First-principles data

crystal, case, theory, remark, core-level Zr 3d5/2 binding-energy shift (relative to the substrate's own line) [eV]
hydroxyl-covered monoclinic ZrO₂(1̄11) with a bridging OH density of 4.5 × 10¹⁴ cm⁻², "surface Zr atom (bonded to 6 O, and to Cl of the adsorbate; 1.6 Å below the adsorbate-free surface's top heavy atom; one of 2 alike) beside the adsorbed product of the step O-H* + BCl3 → O-BCl2* + HCl, adsorbed at an areal density of 0.75/nm²", HSE06 ΔSCF on r²SCAN+rVV10 geometries, "its lab check passed, but had no case like this; the product may have lower forms; less sure for a transition metal in a compound", 0.07